Simulation summary

- Hf5Zr3N2 (space group C2/c), neutral O interstitial, 40-atom cell: mBEEF density of states within about 0.4 eV of the Fermi level 0.819 states/eV per atom
- Mn2SCl2 (space group C2/m), V_S^{×} center, vs. pure elements, 30 atoms/cell: r²SCAN (remark: doubtful: it includes the strain energy of another functional's geometry) defect formation energy 4.13 eV
- LaC8 (space group P6/mmm): LDA (remark: doubtful: it includes the strain energy of another functional's geometry) energy of formation -0.10 eV/atom
- LiBi3O4At2 (space group Amm2): PBEsol mean electron mass 0.34 m_e
- CrPd9Au2 (space group P4/mmm), Zn_Au center, site fraction 1/4: HSE06 (remark: not the ground state; doubtful) substitution energy -1.33 eV
- Zr2PdGe2 (space group C2/m), Si_Ge center (next to 1 Ge, 3 Pd and 5 Zr), site fraction 1/12: r2SCAN+D3(BJ)-ATM density of states within about 0.4 eV of the Fermi level 0.442 states/eV per atom
- ThCr2Si2-type RbCo2Se2 (space group I4/mmm), (100) surface, 7.6 Å film: HSE06 computed band gap 0.00 eV
- ordered ZrS1.5Se0.5, 2D form: HSE06 electron affinity 5.09 eV
- Rb2YScS4, (11-20) film, about 8 Å thick, with K for the outermost Rb: HSE12 computed band gap 3.65 eV
- RbK2LaBr6 (space group R3), V_La^{×} center, periodic cell with 40 atoms: PBEsol+SOC net spin moment of the cell 2.953 μB, largest spin moment on one atom 0.350 μB, largest orbital moment on one atom, in size 0.013 μB
- Zr3Rh2NiGa3 (10-10) (space group P-62m), 18.5 Å thick film: LDA work function 3.72 eV
- MgPd2Cu (space group P4/mmm), V_Pd^{×} center, periodic cell with 32 atoms: mBEEF density of states within about 0.4 eV of the Fermi level 0.267 states/eV per atom
- Pd4In3 (space group R-3), Ag_In center, site fraction 1/12: r2SCAN+rVV10 (remark: doubtful: it includes the strain energy of another functional's geometry) substitution energy 0.87 eV
- WMo2Se6 (space group Cm): rev-vdW-DF2 energy of formation -0.64 eV/atom
- CsRbPdS2 (space group Imm2), V_Pd^{×} center, periodic cell with 35 atoms: DD-r2SCANH computed gap between filled and empty levels 1.883 eV, net spin moment of the cell 2 μB, largest spin moment on one atom 0.344 μB
- pyrite-type SnO2 (space group Pa-3): HSE06 (remark: doubtful) extinction coefficient at 589 nm 0.000
- potassium niobate (space group Pm), Rh_Nb center, site fraction 1/6: PBEsol net spin moment of the cell 2 μB, largest spin moment on one atom 0.789 μB
- Sn3GeS6SeTe (space group Cm): PET-OMat-S (machine-learned potential) energy of formation -0.27 eV/atom
- HgS (space group P42/mnm), (101) surface, 14.4 Å film: BLYP (remark: doubtful: it includes the strain energy of another functional's geometry) surface energy -0.11 J/m2
- Na2MoCl2F4 (space group C2/m): r²SCAN largest spin moment on one atom 1.686 μB
- Na2H6PtO6 (space group P-3): HISS+SOC computed band gap 5.57 eV
- RuRhNiAl3 (space group P4mm), Pb_Al center (next to 6 Al, 4 Ni and 4 Ru), 16.7% Pb doping: N12 density of states within about 0.4 eV of the Fermi level 0.403 states/eV per atom
- Cu2HfS2Se (space group C2/m), (100) surface, 9.2 Å film: r²SCAN electron affinity 3.68 eV
- TiCo4Au (space group F-43m): PBEsol+DMFT largest lasting moment of a d shell in the paramagnet 0.669 μB, largest instantaneous moment of a d shell 1.630 μB